Computed values

6R-TaS2 in R3m, neutral S vacancy (site 2 of 4), 24-atom cell, Ta-rich
functional: rVV10
defect formation energy: 1.2 eV

YGa₂ in P6/mmm, neutral Ga_Y, 24-atom cell, Ga-rich
functional: PBE
defect formation energy: 1.3 eV

La7Ni3 in P63mc
functional: r²SCAN
density of states within about 0.4 eV of the Fermi level: 1.023 states/eV per atom

carbon (C) in R3̄m, two-dimensional (2D) nanosheet, 2 layers
functional: LDA
cleavage energy: 0.2 J/m²

ZrSnS4 in P2/m, sheet, 1 layer
functional: LDA
cleavage energy: 0.3 J/m²

InAlO₃ in C2/m
functional: PBEsol
volume: 12 Å³ per atom

Al₃In₃SbAs₄P in Cm
functional: BLYP
mean electron mass: 0.07 electron masses

WMoSTe₃ in P3̄m1, Bi_Te (site 1 of 3), 1 in 18
functional: LDA
remark: doubtful: it includes the strain energy of another functional's geometry
substitution energy: 1.4 eV

MgZnSSe in P3m1, (11-20) surface, 10.1 Å film
functional: PBE0@PBE
electron affinity: 3.0 eV

lead selenide (PbSe) in Cmcm, two-dimensional (2D) nanosheet, 2 layers
functional: LDA
ionization potential: 4.7 eV

(112̄0)-oriented V₂CSi surface in R3̄m, 7.2 Å film
functional: r²SCAN
work function: 3.9 eV

silicon (Si) in Ia3̄, (0 0 1) facet, 13.3 Å film, hydrogen-capped
functional: LDA
remark: doubtful: the gap is so narrow that the bands may be crossed or inverted
theoretical band gap: 0.0 eV
experiment: bulk Si (BC8, Ia-3): band gap = 0.03 eV (direct)

Sr3Zn6SbAs5 in P31m
functional: PW91
energy of formation: -0.6 eV per atom

antimony phosphide (SbP) in P2₁
functional: PET-MAD-S 1.6+D3(BJ) (machine-learned potential)
remark: doubtful: it relaxed to a cell whose proportions differ from the given one's by over 8%
volume: 25 Å³ per atom

LaAlH6 in R-3m, neutral La vacancy, 64-atom cell
functional: WC
remark: doubtful: the moment doesn't fit the electron count, so bands are partly filled on this k-mesh
theoretical widest gap near the Fermi level: 1.966 eV
theoretical gap between filled and empty levels: 0.000 eV

InGa₂N₃ in P3m1
functional: PBEsol
lattice constant a: 3.295 Å
lattice constant c: 16.23 Å